ωB97M-V/C-PCM//B3LYP-D4 run on Si-O bond breaking by OH⁻(aq) in SiO₂ modeled as a Si(OH)₂F-OSi(OH)₃ cluster, 2 further explicit waters, etchant at 1 mol/L, associative path (remark: this method missed its lab check; the change with temperature is unreliable) finished: log10 of the Eyring rate per bond in s⁻¹ (80 °C, 1 mol/L of etchant) = 6.2
LC-ωPBE-D3(BJ)/SMD//B3LYP-D4 run on Ta-N scission by HF₂⁻ at an oxidized Ta nitride surface (aqueous, cluster model TaO(OH)₂-NHTaO(OH)₂), 3 further explicit waters, etchant at 1 mol/L, a path on which the metal first binds the new group (remark: this method missed its lab check; the change with temperature is unreliable; the metal has fewer neighbors than in many solids, so may react far more easily than its film; the metal may hold too few waters; ωB97M-V's barriers on metals are below measured ones; forms with a further bridge, which can be much lower, were left out) finished: log10 of the Eyring rate per bond in s⁻¹ (80 °C, 1 mol/L of etchant) = 5.1
r²SCAN-D4/SMD//B3LYP-D4 run on reaction in which H₂O₂ in water oxidizes the germanium–silicon bond of the SiGe model cluster Ge(SiH₃)(OH)₂-SiH₃, 3 further explicit waters, etchant at 1 mol/L, multistep oxidation (remark: this method missed its lab check; the change with temperature is unreliable; ωB97M-V's barriers for Ge and SiGe are far above those from measured etch rates) finished: log10 of the Eyring rate per bond in s⁻¹ (80 °C, 1 mol/L of etchant) = 1.1
PBE0-D3(BJ)/SMD//B3LYP-D4 run on oxidative attack of HO₂⁻ on the Si–Si bond of the SiH(SiH₃)₂–SiH₃ cluster model of Si in water, 3 further explicit waters, etchant at 1 mol/L, multistep oxidation (remark: this method missed its lab check; the change with temperature is unreliable) finished: log10 of the Eyring rate per bond in s⁻¹ (80 °C, 1 mol/L of etchant) = 6.0
r²SCAN-D4/SMD//B3LYP-D4 run on the aqueous cleavage of the Si-O bond of Si(OH)-O at a corner of the prism Si6O9, on the edge between its two triangles, whose other corners bear H (a cluster model of SiO2) by acid hydrolysis with H3O⁺, 3 further explicit waters, etchant at 1 mol/L, associative path (remark: this method missed its lab check; the change with temperature is unreliable; probably too high, as the hydronium must stay beside the bond) finished: log10 of the Eyring rate per bond in s⁻¹ (80 °C, 1 mol/L of etchant) = -3.0, log10 of the Eyring rate per bond in s⁻¹ (160 °C, 1 mol/L of etchant) = -1.7
r²SCAN-D4/SMD//B3LYP-D4 run on rupture of the silicon–oxygen bond of the low-k organosilicate model compound Si(CH₃)₂(OH)-OSi(OH)₃ by the HF₂⁻ anion in an aqueous medium, 3 further explicit waters, etchant at 1 mol/L, direct path with no adduct (remark: this method missed its lab check; the change with temperature is unreliable; a lower path may exist) finished: log10 of the Eyring rate per bond in s⁻¹ (80 °C, 1 mol/L of etchant) = 0.0
LC-ωPBE-D3(BJ)/SMD//B3LYP-D4 run on aqueous cleavage of the Si-O bond of Si(OH)2-O in the ring Si(OH)2O(SiH2O)4 (a cluster model of SiO2) by HF with H3O⁺, 3 further explicit waters, etchant at 1 mol/L, its parts already together, associative path (remark: this method missed its lab check; the change with temperature is unreliable) finished: log10 of the Eyring rate per bond in s⁻¹ (80 °C, 1 mol/L of preassociated etchant) = 1.3
r²SCAN-D4/SMD//B3LYP-D4 run on the aqueous cleavage of the Si-O bond of Si(CH3)2(OH)-OSi(OH)3 (a cluster model of a low-k organosilicate) by F⁻, 3 further explicit waters, etchant at 1 mol/L, direct path with no adduct (remark: this method missed its lab check; the change with temperature is unreliable; a lower path may exist) finished: log10 of the Eyring rate per bond in s⁻¹ (80 °C, 1 mol/L of etchant) = -3.5
ωB97M-V/C-PCM//B3LYP-D4 run on silicon–bromine bond scission in SiH₃-Br on reaction with HF₂⁻ under aqueous conditions, 3 further explicit waters, etchant at 1 mol/L, associative path (remark: this method missed its lab check; the change with temperature is unreliable; rough, as its top isn't a saddle) finished: log10 of the Eyring rate per bond in s⁻¹ (80 °C, 1 mol/L of etchant) = 7.1
PBE0-D3(BJ)/SMD//B3LYP-D4 run on the aqueous cleavage of the Si-H bond of Si(OH)2F-H by water, 3 further explicit waters, in pure water, associative path (remark: this method missed its lab check; the change with temperature is unreliable) finished: log10 of the Eyring rate per bond in s⁻¹ (80 °C, in pure water) = 0.3, log10 of the Eyring rate per bond in s⁻¹ (160 °C, in pure water) = 1.0
PBE0-D3(BJ)/SMD//B3LYP-D4 run on rupture of the silicon–oxygen bond of the low-k organosilicate model compound Si(CH₃)(OH)₂-OH by the F⁻ anion in an aqueous medium, 3 further explicit waters, etchant at 1 mol/L, associative path (remark: this method missed its lab check; the change with temperature is unreliable) finished: log10 of the Eyring rate per bond in s⁻¹ (80 °C, 1 mol/L of etchant) = -1.4
r²SCAN-D4/SMD//B3LYP-D4 run on Si-O bond cleavage in Si(OH)₃-OH by HF₂⁻ in aqueous solution, 3 further explicit waters, etchant at 1 mol/L, associative path (remark: this method missed its lab check; the change with temperature is unreliable) finished: log10 of the Eyring rate per bond in s⁻¹ (80 °C, 1 mol/L of etchant) = 5.3